Computed values

[r2SCAN+rVV10] tetragonal Cu4Zn (No. 139), (107) surface plane: work function = 4.76 eV
[r²SCAN] Ca9In10Si12O48 (F222): modulus of rigidity = 64 GPa, Young modulus = 167 GPa
[r²SCAN] ZnAl2SiN4 (Pc): mean atomic volume = 10.3 Å³ per atom
[RPBE] Ca4GeSi (P4/mmm), (101) surface: DFT-RPBE adsorption energy E_ads of N = -0.25 eV
[r²SCAN] cubic Ta2MoOs (No. 225): net spin moment = 0.00 Bohr magnetons per atom
[r²SCAN] cubic FeIrAl2 (No. 225), (331) surface plane: work function = 4.57 eV
[r²SCAN] cubic CaY7Bi8 (No. 225), (100) surface plane, slab: large: E_ads(H) from r2SCAN = 0.32 eV, adsorption energy of CO calculated with the r²SCAN functional = -0.69 eV, ΔE(H*) − ΔE(CO*) computed with r2SCAN = 1.01 eV
[r²SCAN] rhombohedral Ca3Pd2C12 (No. 166): net spin moment = 0.00 Bohr magnetons per atom
[HSE06] Na2Ba3Ca5B6N12 (R-3m): calculated smallest valence-to-conduction band separation at the same k-point = 3.10 eV, calculated band gap with SOC = 3.10 eV, theoretical density = 3.41 g/cm^3, formation energy with respect to competing phases = 22 meV/atom
[HSE06] tetragonal Cu2Ga2Si3P4S4 (No. 81): net spin moment = 0.00 Bohr magnetons per atom
[r²SCAN] monoclinic Ni26Pt6Ge30BSb (No. 6): net spin moment = 0.00 Bohr magnetons per atom
[r2SCAN+rVV10] orthorhombic AlSbO4 (aluminum antimonate) (No. 18): net spin moment = 0.00 Bohr magnetons per atom